Q: What does RPBE on r²SCAN geometries give for an Os dopant on a C site in HfC (hafnium carbide) (Fm-3m) (chemical potentials bounded by the elemental phases or spontaneous vacancy formation, competing compounds not considered) (remark: not checked against measurements)?
A: The solution energy of Os under Hf-rich conditions, relative to bulk Os is 6.44 eV and the solution energy of Os under C-rich conditions, relative to bulk Os is 7.56 eV.

Task: estimate the r²SCAN+rVV10 on r²SCAN geometries result for an Al atom inserted into amorphous La2Hf2O7 (charge state q = +3, electron chemical potential at midgap, average over the cells' most stable sites) (remark: not checked against measurements; a learned potential made the glass).
Answer: dissolution energy relative to bulk Al -3.77 eV and solution energy (atomic Al reference) -7.50 eV

Q: What does r²SCAN+rVV10 give for one H2 molecule in amorphous Zr2Al2O7 network (at the minimum-energy site of one simulation cell, centre 1.21 Å from the closest atom of the guest-free glass, closest contact H···Al = 2.09 Å) (remark: not checked against measurements; a learned potential made the glass; bonds of the glass change; for the intact gas, which may also react with the glass)?
A: The incorporation energy E_inc (free-gas reference, negative means bound) is 0.57 eV and the solution-energy zero-point correction ΔE_ZPE is 0.18 eV.

Q: What does r2SCAN meta-GGA give for a Pd dopant on a Ru site in RuTi (Pm-3m) (chemical potentials bounded by the elemental phases or spontaneous vacancy formation, competing compounds not considered) (remark: not checked against measurements)?
A: The solution energy of Pd under Ru-rich conditions, relative to bulk Pd is 0.99 eV and the solution energy of Pd under Ti-rich conditions, relative to bulk Pd is -0.71 eV.

Task: estimate the rev-vdW-DF2 on r²SCAN+rVV10 geometries result for one Ne atom in amorphous MgSiO3 (at one cell's lowest site, centred 2.51 Å from the nearest atom of the undisturbed glass, closest contact Ne to O 2.68 Å) (remark: not checked against measurements; a learned potential made the glass).
Answer: incorporation energy E_inc (free-gas reference, negative means bound) 0.07 eV

Task: estimate the r2SCAN meta-GGA result for an Zn atom inserted into amorphous ZrSiO4 (charge state q = +1, electron chemical potential at midgap, average over the cells' most stable sites) (remark: not checked against measurements; a learned potential made the glass; charge or spin leaves the guest in some cells).
Answer: dissolution energy relative to bulk Zn 0.48 eV and solution energy (atomic Zn reference) -0.99 eV

Q: What does r²SCAN+rVV10 on rescaled r²SCAN geometries give for interstitial B in Nb4N3 (I4/mmm) (most stable site, B next to 6 Nb, B taken from B2H6 with release of H2) (remark: not checked against measurements)?
A: The solution energy E_sol excluding zero-point energy is -0.71 eV and the E_sol incl. r2SCAN ZPE is -1.03 eV.

Q: What does PBEsol on r²SCAN geometries give for an extra Rh atom in amorphous phosphosilicate with eight Si per P (charge state q = +2, electron chemical potential at midgap, average over the cells' most stable sites) (remark: not checked against measurements; the glass is a bond-switching model)?
A: The dissolution energy relative to bulk Rh is 5.99 eV and the solution energy (atomic Rh reference) is -0.69 eV.

Task: estimate the r2SCAN meta-GGA result for a Mg dopant on a Si site in RhSi (rhodium silicide) (Pnma) (remark: not checked against measurements).
Answer: dissolution energy of Mg with elemental bulk Mg and Si as reference states 1.45 eV

Q: What does r²SCAN+rVV10 on rescaled r²SCAN geometries give for the S interstitial in TaN (tantalum nitride) (P-6m2) (energetically most favorable site, S dislodges N and takes its place, 6 Ta and 4 N around S, host N moved off regular sites, for H2S decomposing to dissolved S and free H2) (remark: not checked against measurements; the small cell strains the interstitial, raising its energy)?
A: The solution energy E_sol excluding zero-point energy is 6.87 eV and the E_sol incl. r2SCAN ZPE is 6.82 eV.

Q: What does optB86b-vdW on r²SCAN geometries give for a Mg dopant on a Zr site in ZrN (zirconium nitride) (Fm-3m) (chemical potentials bounded by the elemental phases or spontaneous vacancy formation, competing compounds not considered) (remark: not checked against measurements)?
A: The solution energy of Mg under Zr-rich conditions, relative to bulk Mg is 1.01 eV and the solution energy of Mg under N-rich conditions, relative to bulk Mg is -1.81 eV.

Task: estimate the RPBE on r²SCAN geometries result for a Sc dopant on a Mo site in MoP (molybdenum phosphide) (P-6m2) (remark: not checked against measurements).
Answer: dissolution energy of Sc with elemental bulk Sc and Mo as reference states -0.52 eV

Task: estimate the RPBE on r²SCAN geometries result for a Cr dopant on an Al site in Mo3Al (Pm-3n) (remark: not checked against measurements).
Answer: dissolution energy of Cr with elemental bulk Cr and Al as reference states 1.69 eV

Task: estimate the PBEsol on r²SCAN geometries result for interstitial Au in Ti2CN (I41/amd) (an ordered alloy) (remark: not checked against measurements; it pushes an atom of C off its site).
Answer: dissolution energy of Au, referenced to bulk Au 10.23 eV

Task: estimate the PBEsol on r²SCAN geometries result for Si on Ni's site in Ni2Al3 (P-3m1) (rich limits set by the pure elements or spontaneous vacancies, ignoring other compounds) (remark: not checked against measurements).
Answer: solution energy of Si under Ni-rich conditions, relative to bulk Si 1.63 eV and solution energy of Si under Al-rich conditions, relative to bulk Si 0.08 eV

Task: estimate the PBEsol on r²SCAN geometries result for an extra Y atom in amorphous SiOₓ with x = 1.5 (charge state q = +3, electron chemical potential at midgap, average over the cells' most stable sites) (remark: not checked against measurements; the glass is a bond-switching model; the glass settled further in some cells).
Answer: dissolution energy relative to bulk Y 2.61 eV and solution energy (atomic Y reference) -2.00 eV

Q: What does PBEsol on rescaled r²SCAN geometries give for one B atom captured by the Si monovacancy in TiSi2 (titanium disilicide) (Cmcm) (the lowest of the inequivalent Si sites, B next to 2 Si and 6 Ti, including the vacancy's formation, B taken from α-rhombohedral B, removed Si referred to the pure element) (remark: not checked against measurements)?
A: The solution energy E_sol excluding zero-point energy is 0.57 eV.

Task: estimate the r²SCAN+rVV10 result for one H2 molecule in amorphous ZrSiO4 network (at the minimum-energy site of one simulation cell, centre 2.79 Å from the closest atom of the guest-free glass, closest contact H···O = 2.47 Å) (remark: not checked against measurements; a learned potential made the glass).
Answer: incorporation energy E_inc (free-gas reference, negative means bound) -0.13 eV and solution-energy zero-point correction ΔE_ZPE 0.07 eV

Task: estimate the r²SCAN+rVV10 result for one Ar atom in amorphous LaAlO3 (at one cell's lowest site, centred 1.93 Å from the nearest atom of the undisturbed glass, closest contact Ar to O 2.83 Å) (remark: not checked against measurements; a learned potential made the glass; bonds of the glass change).
Answer: incorporation energy E_inc (free-gas reference, negative means bound) 0.84 eV and solution-energy zero-point correction ΔE_ZPE 0.02 eV

Q: What does PBEsol on r²SCAN geometries give for an In dopant on a Ru site in Ru2Al3 (I4/mmm) (chemical potentials bounded by the elemental phases or spontaneous vacancy formation, competing compounds not considered) (remark: not checked against measurements)?
A: The solution energy of In under Ru-rich conditions, relative to bulk In is 2.34 eV and the solution energy of In under Al-rich conditions, relative to bulk In is 0.66 eV.

Q: What does r2SCAN meta-GGA give for an Au dopant on a Ta site in TiTaN2 (I4_1/amd) (alloy with ordered site occupancies) (remark: not checked against measurements)?
A: The dissolution energy of Au with elemental bulk Au and Ta as reference states is 5.56 eV.

Q: What does RPBE on r²SCAN geometries give for a Sn dopant on a N site in MoN (molybdenum mononitride) (Pnma) (remark: not checked against measurements; the perfect host can distort, which makes this less sure)?
A: The dissolution energy of Sn with bulk Sn and N2 as reference states is 8.34 eV.

Task: estimate the r2SCAN meta-GGA result for an Ge atom inserted into amorphous W50Si20N30 (relaxed from the largest voids, site-averaged) (remark: not checked against measurements; a learned potential made the glass; the glass settled further at some sites).
Answer: dissolution energy relative to bulk Ge 0.65 eV

Task: estimate the r2SCAN meta-GGA result for an Au dopant on a N site in Ta4N3 (I4/mmm) (defect rock-salt structure with ordered vacancies, lowest of the crystallographically distinct sites) (remark: not checked against measurements; the ideal crystal is unstable in this method).
Answer: dissolution energy of Au with bulk Au and N2 as reference states 8.16 eV

Q: What does RPBE on r²SCAN geometries give for a Rh dopant on a Hf site in HfN (hafnium nitride) (Fm-3m) (remark: not checked against measurements)?
A: The dissolution energy of Rh with elemental bulk Rh and Hf as reference states is 3.29 eV.

Task: estimate the optB86b-vdW on r²SCAN geometries result for a Ru dopant on a Ni site in Ni2Si (dinickel silicide) (Pnma) (lowest-energy inequivalent site) (remark: not checked against measurements).
Answer: dissolution energy of Ru with elemental bulk Ru and Ni as reference states 0.13 eV

Q: What does DD-PBE0 on r²SCAN geometries give for an Co atom inserted into amorphous ZrO2 (charge state q = +1, electron chemical potential at midgap, average over the cells' most stable sites) (remark: not checked against measurements; a learned potential made the glass)?
A: The solution energy (atomic Co reference) is -3.67 eV.

Q: What does PBEsol on r²SCAN geometries give for an Rh atom inserted into amorphous ZnSnO3 (charge state q = +3, electron chemical potential at midgap, average over the cells' most stable sites) (remark: not checked against measurements; a learned potential made the glass)?
A: The dissolution energy relative to bulk Rh is -0.67 eV and the solution energy (atomic Rh reference) is -7.35 eV.

Task: estimate the r2SCAN meta-GGA result for a Sb dopant on a Zr site in ZrSi2 (zirconium disilicide) (Cmcm) (chemical potentials bounded by the elemental phases or spontaneous vacancy formation, competing compounds not considered) (remark: not checked against measurements).
Answer: solution energy of Sb under Zr-rich conditions, relative to bulk Sb 4.97 eV and solution energy of Sb under Si-rich conditions, relative to bulk Sb 3.39 eV

Task: estimate the PBEsol on rescaled r²SCAN geometries result for C trapped at a vacancy of Co in CoTi (Pm-3m) (C next to 2 Co and 4 Ti, including the vacancy's formation, C taken from diamond, removed Co referred to the pure element) (remark: not checked against measurements; run without spin, though r2SCAN and PBEsol would make the crystal ferromagnetic; a site further from the vacancy may bind it more).
Answer: solution energy E_sol excluding zero-point energy 0.49 eV

Q: What does r2SCAN meta-GGA give for a Cr dopant on a Si site in TaSi2 (tantalum disilicide) (P6_222) (remark: not checked against measurements)?
A: The dissolution energy of Cr with elemental bulk Cr and Si as reference states is 1.56 eV.

Q: What does r2SCAN meta-GGA give for a Fe dopant on an Al site in PtAl2 (platinum dialuminide) (Fm-3m) (remark: not checked against measurements)?
A: The dissolution energy of Fe with elemental bulk Fe and Al as reference states is 1.68 eV.